Simulation summary

According to harmonic transition-state theory on RPBE//rev-vdW-DF2, the decomposition of surface-bound CHCHCHCCHCHC to surface-bound CCHCHCCHCHC and hydrogen adatom on Rh(211) has a base-10 logarithm of the forward reaction rate constant in s⁻¹ at 200 °C of 12.7, a base-10 logarithm of the forward reaction rate constant in s⁻¹ at 300 °C of 12.8, a base-10 logarithm of the forward reaction rate constant in s⁻¹ at 400 °C of 12.9 and a lg(k_rev/s⁻¹) at 300 °C, site-normalised, unit coverages of 7.0. According to harmonic transition-state theory on r2SCAN+rVV10//rev-vdW-DF2, the reaction Ru(chd)* → Ru(cyclo[CH2CHCHCHCHCH])* + H* on Ru(10-15) (chd: 1,3-cyclohexadiene) (remark: the same calculation in rev-vdW-DF2 missed its lab check on barriers) has a base-10 logarithm of the forward reaction rate constant in s⁻¹ at 200 °C of 10.3, a base-10 logarithm of the forward reaction rate constant in s⁻¹ at 300 °C of 10.7, a base-10 logarithm of the forward reaction rate constant in s⁻¹ at 400 °C of 11.1 and a lg(k_rev/s⁻¹) at 300 °C, site-normalised, unit coverages of 5.9. According to harmonic transition-state theory on optB88-vdW//rev-vdW-DF2, the reaction Mo(CH2CCH2)* → Mo* + CH2CCH2* on Mo(111) (remark: the same calculation in rev-vdW-DF2 missed its lab check on barriers; the saddle has no imaginary mode on a rigid slab) has a base-10 logarithm of the forward reaction rate constant in s⁻¹ at 200 °C of 6.7, a base-10 logarithm of the forward reaction rate constant in s⁻¹ at 300 °C of 7.9, a base-10 logarithm of the forward reaction rate constant in s⁻¹ at 400 °C of 8.7 and a lg(k_rev/s⁻¹) at 300 °C, site-normalised, unit coverages of 8.6. According to harmonic transition-state theory on rev-vdW-DF2, BHOC(CH3)(CHC(CH3)(O))* → acac* + BH* on Ir(111) (acac: acetylacetonate) (remark: this method missed its lab check on barriers) has a base-10 logarithm of the forward reaction rate constant in s⁻¹ at 200 °C of 5.9, a base-10 logarithm of the forward reaction rate constant in s⁻¹ at 300 °C of 7.2, a base-10 logarithm of the forward reaction rate constant in s⁻¹ at 400 °C of 8.0 and a lg(k_rev/s⁻¹) at 300 °C, site-normalised, unit coverages of 7.3. At the harmonic transition-state theory on optB88-vdW//rev-vdW-DF2 level, the reaction Rh(acac)(CO)* → Rh(CO)* + acac* on Si-terminated MnP-type RhSi(011) (axes b < a < c) (acac: acetylacetonate) (remark: the same calculation in rev-vdW-DF2 missed its lab check on barriers) shows a base-10 logarithm of the forward reaction rate constant in s⁻¹ at 200 °C of 2.6, a base-10 logarithm of the forward reaction rate constant in s⁻¹ at 300 °C of 4.4, a base-10 logarithm of the forward reaction rate constant in s⁻¹ at 400 °C of 5.6 and a lg(k_rev/s⁻¹) at 300 °C, site-normalised, unit coverages of 6.4. At the harmonic transition-state theory on rev-vdW-DF2 level, the surface reaction Al(CH3)F_ads → AlF_ads + CH3_ads on Al3Ti(110), Al termination (remark: this method missed its lab check on barriers) shows a base-10 logarithm of the forward reaction rate constant in s⁻¹ at 200 °C of 7.0, a base-10 logarithm of the forward reaction rate constant in s⁻¹ at 300 °C of 7.9, a base-10 logarithm of the forward reaction rate constant in s⁻¹ at 400 °C of 8.6 and a lg(k_rev/s⁻¹) at 300 °C, site-normalised, unit coverages of 12.6. At the harmonic transition-state theory on optB88-vdW//rev-vdW-DF2 level, the reaction SiH2Cl2* → SiHCl2* + H* on Si-terminated C54-TiSi2(111) (remark: the same calculation in rev-vdW-DF2 missed its lab check on barriers; no saddle, as the path falls straight to the products) shows a base-10 logarithm of the forward reaction rate constant in s⁻¹ at 200 °C of 12.9, a base-10 logarithm of the forward reaction rate constant in s⁻¹ at 300 °C of 12.8, a base-10 logarithm of the forward reaction rate constant in s⁻¹ at 400 °C of 12.8, a lg(k_rev/s⁻¹) at 300 °C, site-normalised, unit coverages of 8.4 and a base-10 logarithm of the reactive sticking coefficient at 300 °C of -0.2. According to harmonic transition-state theory on optB88-vdW//rev-vdW-DF2, CHCHCHCHC* -> CHCHCHCH* + C* at the Si-terminated tetragonal MoSi2 (112) surface (remark: the same calculation in rev-vdW-DF2 missed its lab check on barriers; the surface itself rearranges; the barrier may be too low, as DFT didn't follow the whole path; the saddle is mainly another motion than the bond's breaking) has a base-10 logarithm of the forward reaction rate constant in s⁻¹ at 200 °C of -10.0, a base-10 logarithm of the forward reaction rate constant in s⁻¹ at 300 °C of -5.8, a base-10 logarithm of the forward reaction rate constant in s⁻¹ at 400 °C of -2.8 and a lg(k_rev/s⁻¹) at 300 °C, site-normalised, unit coverages of 4.1.